Computed values

the aqueous conversion of [In(OH)3(H2O)3] (octahedral, singlet) to [In(OH)3(H2O)2] (trigonal bipyramidal, singlet), balanced by liquid water by ωB97M-V/SMD//B3LYP-D4 with no outer waters (remark: not checked against measurements) => ΔG°(25 °C) -3.4 kJ/mol
aqueous conversion of [La(C2O4)(H2O)7]⁺ (capped square antiprismatic, singlet, ligand bound by 2 carboxyl O) to [La(C2O4)(H2O)8]⁺ (tricapped trigonal prismatic, singlet, ligand bound by 1 carboxyl O), balanced by liquid water; ligand, in any protonation state: oxalate by PBE0-D3(BJ)/SMD//B3LYP-D4 with no outer waters (remark: not checked against measurements) => ΔG°(25 °C) 27.6 kJ/mol
aqueous conversion of [Cu(H2NSO3)(H2O)3] (roughly tetrahedral, singlet, ligand bound by 1 amide N) to [Cu(H2NSO3)(H2O)2] (T-shaped, singlet, ligand bound by 1 amide N), balanced by liquid water; ligand, in any protonation state: sulfamate by PBE0-D3(BJ)/SMD//B3LYP-D4 with no outer waters (remark: not checked against measurements) => ΔG°(25 °C) -5.6 kJ/mol
aqueous conversion of [Co(H2O)6]³⁺ (octahedral, singlet) to [Co(H2O)6]³⁺ (octahedral, quintet) by LC-ωPBE-D3(BJ)/SMD//B3LYP-D4 with no outer waters (remark: not checked against measurements) => ΔG°(25 °C) 44.9 kJ/mol
the aqueous conversion of [Sc(NH2OH)(H2O)6]³⁺ (capped octahedral, singlet, ligand bound by 1 O on N, protonated at amine N) to [Sc(NH2OH)(H2O)5]³⁺ (octahedral, singlet, ligand bound by 1 O on N, protonated at amine N), balanced by liquid water; ligand, in any protonation state: hydroxylamine by ωB97M-V/SMD//B3LYP-D4 with no outer waters (remark: not checked against measurements) => ΔG°(25 °C) 0.0 kJ/mol
aqueous conversion of [In(C3H2O4)(OH)(H2O)3] (octahedral, singlet, ligand bound by 2 carboxyl O) to [In(C3H2O4)(OH)(H2O)4] (pentagonal bipyramidal, singlet, ligand bound by 2 carboxyl O), balanced by liquid water; ligand, in any protonation state: malonate by ωB97M-V/SMD//B3LYP-D4 with 12 explicit outer waters and a learned potential's vibrations (remark: not checked against measurements; unsure by about 10 kJ/mol) => ΔG°(25 °C) 10.0 kJ/mol
aqueous-phase transformation of the distorted octahedral complex [NbOCl(OH)₂(H₂O)₂] into the trigonal bipyramidal complex [NbOCl(OH)₂(H₂O)] (both singlets), equation balanced using liquid H2O by ωB97M-V/SMD//B3LYP-D4 with no outer waters (remark: not checked against measurements) => ΔG°(25 °C) 20.6 kJ/mol
aqueous conversion of [Y(NH3)(H2O)7]³⁺ (square antiprismatic, singlet) to [Y(NH3)(H2O)6]³⁺ (capped trigonal prismatic, singlet), water gained or lost referenced to the liquid by ωB97M-V/SMD//B3LYP-D4 with no outer waters (remark: not checked against measurements) => ΔG°(25 °C) 11.6 kJ/mol
the aqueous conversion of [Ti(PO4)(OH)3(H2O)]²⁻ (distorted octahedral, singlet, ligand bound by 2 phosphoryl O) to [TiO(HPO4)(OH)2]²⁻ (square pyramidal, singlet, ligand bound by 2 phosphoryl O, protonated at phosphoryl O), balanced by liquid water; ligand, in any protonation state: phosphate by LC-ωPBE-D3(BJ)/SMD//B3LYP-D4 with no outer waters (remark: not checked against measurements) => ΔG°(25 °C) -7.9 kJ/mol
aqueous conversion of [Hg(C6H5N3)(OH)(H2O)2]⁺ (distorted seesaw, singlet, ligand bound by 1 ring N, protonated at ring N) to [Hg(C6H5N3)(OH)(H2O)]⁺ (T-shaped, singlet, ligand bound by 1 ring N, protonated at ring N), balanced by liquid water; ligand, in any protonation state: benzotriazole by r2SCAN-D4/SMD//B3LYP-D4 with no outer waters (remark: not checked against measurements) => ΔG°(25 °C) -2.6 kJ/mol
the aqueous conversion of [Ba(H3SiO4)(H2O)7]⁺ (dodecahedral, singlet, ligand bound by 1 OH, protonated at O ×2 and coordinated O) to [Ba(H3SiO4)(H2O)8]⁺ (capped square antiprismatic, singlet, ligand bound by 1 OH, protonated at O ×2 and coordinated O), balanced by liquid water; ligand, in any protonation state: silicate by ωB97M-V/SMD//B3LYP-D4 with no outer waters (remark: not checked against measurements) => ΔG°(25 °C) 5.9 kJ/mol
aqueous conversion of [Fe(CN)(H2O)5]⁺ (octahedral, quintet, ligand bound by 1 C) to [Fe(CN)(H2O)4]⁺ (trigonal bipyramidal, quintet, ligand bound by 1 C), balanced by liquid water; ligand, in any protonation state: cyanide by ωB97M-V/SMD//B3LYP-D4 with no outer waters (remark: not checked against measurements) => ΔG°(25 °C) 12.9 kJ/mol
aqueous conversion of [WO2Cl(OH)3]²⁻ (distorted octahedral, singlet) to [WO3Cl(OH)]²⁻ (trigonal bipyramidal, singlet), water gained or lost referenced to the liquid by r2SCAN-D4/SMD//B3LYP-D4 with no outer waters (remark: not checked against measurements) => ΔG°(25 °C) 12.1 kJ/mol
aqueous conversion of [Ti(C2H3O3)(OH)3(H2O)] (octahedral, singlet, ligand bound by 1 alcohol OH and 1 carboxyl O, protonated at coordinated alcohol O) to [Ti(C2H2O3)(OH)2(H2O)2] (octahedral, singlet, ligand bound by 1 alcohol O and 1 carboxyl O), balanced by liquid water; ligand, in any protonation state: glycolate by ωB97M-V/SMD//B3LYP-D4 with 12 explicit outer waters and a learned potential's vibrations (remark: not checked against measurements; unsure by about 10 kJ/mol) => ΔG°(25 °C) 0.0 kJ/mol
aqueous conversion of [In(C3H5O3)(H2O)4]²⁺ (octahedral, singlet, ligand bound by 1 alcohol OH and 1 carboxyl O, protonated at coordinated alcohol O) to [In(C3H5O3)(H2O)5]²⁺ (pentagonal bipyramidal, singlet, ligand bound by 2 carboxyl O, protonated at alcohol O), balanced by liquid water; ligand, in any protonation state: L-lactate by r2SCAN-D4/SMD//B3LYP-D4 with no outer waters (remark: not checked against measurements) => ΔG°(25 °C) -6.0 kJ/mol
aqueous conversion of [Cu(C2H7NO)(H2O)4]²⁺ (octahedral, doublet, ligand bound by 1 alcohol OH and 1 amine N, protonated at coordinated alcohol O) to [Cu(C2H7NO)(H2O)5]²⁺ (octahedral, doublet, ligand bound by 1 amine N, protonated at alcohol O), balanced by liquid water; ligand, in any protonation state: ethanolamine by ωB97M-V/SMD//B3LYP-D4 with 12 explicit outer waters and a learned potential's vibrations (remark: not checked against measurements; unsure by about 10 kJ/mol) => ΔG°(25 °C) 18.0 kJ/mol
aqueous conversion of [Al(C6H13NO4)(OH)(H2O)4]²⁺ (octahedral, singlet, ligand bound by 1 carboxyl O, protonated at alcohol O ×2 and amine N) to [Al(C6H12NO4)(H2O)2]²⁺ (octahedral, singlet, ligand bound by 2 alcohol OH, 1 amine N and 1 carboxyl O, protonated at coordinated alcohol O ×2), balanced by liquid water; ligand, in any protonation state: bicinate by PBE0-D3(BJ)/SMD//B3LYP-D4 with no outer waters (remark: not checked against measurements) => ΔG°(25 °C) -11.4 kJ/mol
aqueous conversion of [In(HO2)(H2O)5]²⁺ (octahedral, singlet, ligand bound by 1 O, protonated at O) to [In(HO2)(H2O)6]²⁺ (capped octahedral, singlet, ligand bound by 1 O, protonated at O), balanced by liquid water; ligand, in any protonation state: peroxide by ωB97M-V/SMD//B3LYP-D4 with 12 explicit outer waters and a learned potential's vibrations (remark: not checked against measurements; unsure by about 10 kJ/mol) => ΔG°(25 °C) 15.0 kJ/mol
aqueous conversion of [TeF(OH)3(H2O)] (distorted square pyramidal, singlet) to [TeF(OH)3] (seesaw, singlet), water gained or lost referenced to the liquid by ωB97M-V/SMD//B3LYP-D4 with no outer waters (remark: not checked against measurements) => ΔG°(25 °C) -12.9 kJ/mol
the aqueous conversion of [Cu(C2H8N2)2(H2O)2]²⁺ (octahedral, doublet, ligand bound by 4 amine N) to [Cu(C2H8N2)2(H2O)]²⁺ (square pyramidal, doublet, ligand bound by 4 amine N), balanced by liquid water; ligand, in any protonation state: ethylenediamine by ωB97M-V/SMD//B3LYP-D4 with no outer waters (remark: not checked against measurements) => ΔG°(25 °C) -3.2 kJ/mol
aqueous conversion of [In(C3H4N2)(OH)(H2O)4]²⁺ (octahedral, singlet, ligand bound by 1 ring N, protonated at ring N) to [In(C3H4N2)(OH)(H2O)5]²⁺ (pentagonal bipyramidal, singlet, ligand bound by 1 ring N, protonated at ring N), balanced by liquid water; ligand, in any protonation state: pyrazole by ωB97M-V/SMD//B3LYP-D4 with no outer waters (remark: not checked against measurements) => ΔG°(25 °C) 16.6 kJ/mol
the aqueous conversion of [MoF4(H2O)2] (octahedral, triplet) to [MoF4(H2O)2] (octahedral, singlet) by ωB97M-V/SMD//B3LYP-D4 with no outer waters (remark: not checked against measurements; a structure keeps a stray imaginary mode) => ΔG°(25 °C) 67.1 kJ/mol
change from [Sn(OH)$_4$(H$_2$O)$_2$] (distorted octahedron, spin multiplicity 1) to [Sn(OH)$_4$(H$_2$O)] (trigonal bipyramid, spin multiplicity 1) in aqueous medium, water gained or lost referenced to the liquid by PBE0-D3(BJ)/SMD//B3LYP-D4 with no outer waters (remark: not checked against measurements) => ΔG°(25 °C) 0.9 kJ/mol
aqueous conversion of [Ti(H2NSO3)(OH)3(H2O)2] (octahedral, singlet, ligand bound by 1 amide N) to [Ti(H2NSO3)(OH)3(H2O)2] (octahedral, singlet, ligand bound by 1 sulfuryl O), ligand, in any protonation state: sulfamate by ωB97M-V/SMD//B3LYP-D4 with 12 explicit outer waters and a learned potential's vibrations (remark: not checked against measurements; unsure by about 10 kJ/mol) => ΔG°(25 °C) 5.0 kJ/mol